Calculated properties

ScHf₅ (P6̄2m), (101̄0) surface plane, film thickness 9.5 Å by PBEsol => average DOS within approximately ±0.2 eV of the Fermi level 0.944 states/eV per atom
NbWSe₃Te (P3m1), vanadium dopant on a Nb site, 1 in every 4 substituted by PBE+D3(BJ) => energy of substitution 0.27 eV
w-AlN, neutral Al vacancy (V(Al)), 36 atoms/cell by HSE06@PBE => calculated maximum bandgap in the neighbourhood of the Fermi energy 3.209 eV, calculated energy separation between the highest filled and lowest empty states 0.857 eV, net magnetic moment of the simulation cell (spin only) 3 Bohr magnetons, highest spin magnetic moment among all atomic sites 0.221 Bohr magnetons [experiment: undoped AlN (2H, P63mc): band gap = 6.2 eV (300 K)]
LiCuAl10O16 (P2/m) by MACE-MPA-0 (machine-learned potential) => K_0 205 GPa